DFT results

Compound & Symmetry & Case & Method & Remark & Result & measured \\
\hline
ordered Si₀.₅Ge₀.₅ & Pmm2 & (001) biaxial strain, ε = -1.5% & B3LYP & - & computed smallest direct gap 1.921 eV & - \\
ordered Ta₀.₂₅Nb₀.₇₅N & R-3m & pressurized to 4 GPa & PBE & - & V/N 10.7 Å^3/atom & - \\
BaCCd₂Se & P3m1 & (0001) biaxial strain, ε = +2% & PBEsol & - & strain-induced change in total energy 5.433 meV atom⁻¹; half-trace of the in-plane stress tensor (compression negative) 1.875 GPa & - \\
CoFe3 & P4/mmm & - & MEAM (force field) & - & V/N 11.6 Å^3/atom & - \\
Ba₃Fe₂O₅Te & P4/mmm & - & r2SCAN+rVV10 & - & magnetic moment 0.85 μB per atom & - \\
ordered SnS₁.₅Se₀.₅ & Imm2 & +2.4% uniaxial strain parallel to [100] & vdW-DF & - & conduction-band effective mass 0.42 m0 & - \\
wurtzite boron monophosphide & - & - & rev-vdW-DF2 & - & computed band gap 1.03 eV & BP (zinc blende, F-43m): band gap = 2.0 eV \\
Si₄Ti₂VZr & Pmm2 & - & LDA & doubtful: the k-mesh, or the interpolation on it, may be too coarse & DOS near EF (about ±0.2 eV) 0.577 states/eV per atom & - \\
MgO₂Sn & P4mm & pressurized to 2 GPa & PBE+D3 & - & V/N 16.3 Å^3/atom & - \\
NbO₆Rb₂Sb & Fm-3m & - & PET-OMAD-S (machine-learned potential) & without LO-TO splitting & highest-frequency Γ mode without LO–TO splitting 775 cm⁻¹ & - \\
C₄Pb₃Si₅ & P3m1 & pressurized to 12 GPa & PBEsol & - & computed band gap 0.00 eV & - \\
indium gallium zinc oxide (InGaZnO₄) & R3m & +2% biaxial strain in (0001), no Poisson relaxation & PBE & - & computed band gap 1.23 eV & unstrained InGaZnO4 (R-3m): band gap = 3.5 eV (single crystal) \\
MoS₂Se₆W₃ & P3m1 & -1% uniaxial strain parallel to [1-100] & PBE+D3(BJ) & - & unit-cell edge length a 3.224 Å; c-axis lattice parameter 25.25 Å; crystal density 8.607 g/cm3; average distance from each atom to its closest neighbor 2.485 Å; minimum first-shell distance around W 2.411 Å; longest W–neighbour distance in the first coordination sphere 2.538 Å & - \\
LaLuO3 & R-3c & - & PBE & without LO-TO splitting & highest-frequency Γ mode without LO–TO splitting 627 cm⁻¹ & - \\
CuO₄ScSi & I2₁2₁2₁ & pressurized to 3 GPa & r2SCAN & - & unit-cell edge length a 6.089 Å; lattice constant b 6.739 Å; c-axis lattice parameter 7.654 Å; crystal density 4.242 g/cm3; average distance from each atom to its closest neighbor 1.741 Å & - \\
TaSnSe4 & P-3m1 & - & PBE+D3(BJ) & - & lowest optical phonon frequency at Γ (imaginary shown as negative) 24.29 cm⁻¹ & - \\